Calculated properties

ωB97M-V//ωB97X-D3(BJ) run on pre-reaction complex for the gas-phase abstraction reaction Nb(CH3)3Cl2 + CH3 → Nb(CH2)(CH3)2Cl2 + CH4, doublet state (remark: not checked against measurements) finished: enthalpy relative to the separated reactants at 298 K = -2.4 kJ/mol
ωB97M-V//ωB97X-D3(BJ) run on intermediate of the gas-phase ligand exchange Nb(N(CH3)2)5 + BH3 → NbH(N(CH3)2)4 + BH2N(CH3)2, 2S+1 = 1, both reactant-side and product-side bonds present (remark: not checked against measurements) finished: enthalpy relative to the separated reactants at 298 K = -175.4 kJ/mol
r²SCAN-D4//ωB97X-D3(BJ) (ωB97X-V for some structures) run on intermediate of the gas-phase ligand exchange Mo(N(CH3)2)4 + AlH3 → MoH(N(CH3)2)3 + AlH2(N(CH3)2), 2S+1 = 1, both reactant-side and product-side bonds present (remark: not checked against measurements) finished: enthalpy relative to the separated reactants at 298 K = -177.1 kJ/mol
PBE0-D3(BJ)//ωB97X-D3(BJ) run on the product complex of the gas-phase ligand exchange SiF4 + Al(N(CH3)2)3 → SiF3N(CH3)2 + Al(N(CH3)2)2F, singlet (remark: not checked against measurements) finished: enthalpy relative to the separated reactants at 298 K = -150.3 kJ/mol
r²SCAN-D4//ωB97X-D3(BJ) run on reactant adduct in the vapor-phase ligand-exchange step Al(C2H5)Cl2 + Zn(C2H5)2 → Al(C2H5)2Cl + Zn(C2H5)Cl, calculated as a singlet (remark: not checked against measurements) finished: enthalpy relative to the separated reactants at 298 K = -28.9 kJ/mol
ωB97M-V//ωB97X-D3(BJ) (ωB97X-V for some structures) run on an intermediate of the gas-phase insertion Ru(CH3)Cp(CO)2 + SiF2 → Ru(SiF2CH3)Cp(CO)2, singlet, with both the old and the new bonds (remark: not checked against measurements) finished: enthalpy relative to the separated reactants at 298 K = 46.6 kJ/mol
ωB97M-V//ωB97X-D3(BJ) run on reactant-side complex (gas-phase addition, MoOCl3 + N2H4 → Mo(NH2NH)(OH)Cl3), doublet state (remark: not checked against measurements) finished: enthalpy relative to the separated reactants at 298 K = -139.8 kJ/mol
PW6B95-D3(BJ)//ωB97X-D3(BJ) run on gas-phase Hf(N(CH3)2)4·OH complex preceding the abstraction that gives Hf(CH3NCH2)(N(CH3)2)3 and H2O, doublet state (remark: not checked against measurements) finished: enthalpy relative to the separated reactants at 298 K = -245.3 kJ/mol
PW6B95-D3(BJ)//ωB97X-D3(BJ) run on an intermediate of the gas-phase insertion MoI4 + SiF2 → Mo(SiF2I)I3, triplet, with both the old and the new bonds, off the path (remark: not checked against measurements) finished: enthalpy relative to the separated reactants at 298 K = -85.3 kJ/mol
r²SCAN-D4//ωB97X-D3(BJ) (ωB97X-V for some structures) run on reactant adduct in the vapor-phase ligand-exchange step Mo(C2H5)Cl3 + Zn(C2H5)2 → Mo(C2H5)2Cl2 + Zn(C2H5)Cl, S = 1 (remark: not checked against measurements) finished: enthalpy relative to the separated reactants at 298 K = -31.8 kJ/mol
ωB97M-V//ωB97X-D3(BJ) run on encounter complex of MoI4 and (CH3)3CNH2 in the gas-phase protolysis yielding Mo((CH3)3CNH)I3 and HI, S = 1 (remark: not checked against measurements) finished: enthalpy relative to the separated reactants at 298 K = -88.7 kJ/mol
PW6B95-D3(BJ)//ωB97X-D3(BJ) run on reactant complex of the gas-phase protolysis NbH3Cp2 + HCOOH → NbH3(HCOO)Cp + CpH, calculated as a singlet (remark: not checked against measurements) finished: enthalpy relative to the separated reactants at 298 K = -36.7 kJ/mol
r²SCAN-D4//ωB97X-D3(BJ) run on product complex (PC) for the ligand exchange SnCl2(g) + AlH(CH3)2(g) → SnHCl(g) + Al(CH3)2Cl(g), calculated as a singlet (remark: not checked against measurements) finished: enthalpy relative to the separated reactants at 298 K = -151.0 kJ/mol
PBE0-D3(BJ)//ωB97X-D3(BJ) run on initial complex formed between InCl3 and HBr in the gas phase before protolytic cleavage to InBrCl2 and HCl, calculated as a singlet (remark: not checked against measurements) finished: enthalpy relative to the separated reactants at 298 K = -33.3 kJ/mol
PW6B95-D3(BJ)//ωB97X-D3(BJ) run on product complex of the gas-phase protolysis NbCp(CO)4 + HCOOH → Nb(HCOO)(CO)4 + CpH, calculated as a singlet (remark: not checked against measurements) finished: enthalpy relative to the separated reactants at 298 K = 92.5 kJ/mol
PBE0-D3(BJ)//ωB97X-D3(BJ) run on reactant complex of the gas-phase ligand exchange Rh(MeCp)(chd) + AlCl3 → Rh(chd)Cl + Al(MeCp)Cl2, singlet; chd: 1,3-cyclohexadiene (remark: not checked against measurements) finished: enthalpy relative to the separated reactants at 298 K = -83.3 kJ/mol
PW6B95-D3(BJ)//ωB97X-D3(BJ) run on encounter complex of ZrCl4 and CH3CH(CH3)OH in the gas-phase protolysis yielding Zr(CH3CH(CH3)O)Cl3 and HCl, calculated as a singlet (remark: not checked against measurements) finished: enthalpy relative to the separated reactants at 298 K = -83.2 kJ/mol
r²SCAN-D4//ωB97X-D3(BJ) run on intermediate of the gas-phase silylation Ir(cod)Cp + SiH4 → Ir(SiH3)(cod) + CpH, singlet, whose only reacting bonds are the old Ir-C and the new Ir-Si; cod: 1,5-cyclooctadiene (remark: not checked against measurements) finished: enthalpy relative to the separated reactants at 298 K = 26.5 kJ/mol
PW6B95-D3(BJ)//ωB97X-D3(BJ) run on pre-reaction complex for the gas-phase abstraction reaction Al(CH3)2Cl + CF3 → Al(CH2)(CH3)Cl + CHF3, doublet state (remark: not checked against measurements) finished: enthalpy relative to the separated reactants at 298 K = -14.2 kJ/mol
PBE0-D3(BJ)//ωB97X-D3(BJ) run on post-reaction complex of the gas-phase protolysis TiHBr3 + H2 → TiH2Br2 + HBr, calculated as a singlet (remark: not checked against measurements) finished: enthalpy relative to the separated reactants at 298 K = 158.0 kJ/mol
r²SCAN-D4//ωB97X-D3(BJ) run on reactant adduct in the vapor-phase ligand-exchange step Nb(CH3O)5 + AlCl3 → Nb(CH3O)4Cl + Al(CH3O)Cl2, calculated as a singlet (remark: not checked against measurements) finished: enthalpy relative to the separated reactants at 298 K = -173.5 kJ/mol
r²SCAN-D4//ωB97X-D3(BJ) run on product complex (PC) for the ligand exchange WH3Cl2(g) + AlH3(g) → WH4Cl(g) + AlH2Cl(g), doublet state (remark: not checked against measurements; strong spin-orbit coupling is left out) finished: enthalpy relative to the separated reactants at 298 K = -200.4 kJ/mol
r²SCAN-D4//ωB97X-D3(BJ) run on initial complex formed between HfF4 and PH3 in the gas phase before protolytic cleavage to Hf(PH2)F3 and HF, calculated as a singlet (remark: not checked against measurements) finished: enthalpy relative to the separated reactants at 298 K = -40.5 kJ/mol
r²SCAN-D4//ωB97X-D3(BJ) run on intermediate complex in the ligand exchange WO2Cl2 + BBr3 → WO2BrCl + BBr2Cl in the gas phase, singlet, whose only reacting bonds are the old W-Cl and the new W-Br, off the path (remark: not checked against measurements) finished: enthalpy relative to the separated reactants at 298 K = -101.4 kJ/mol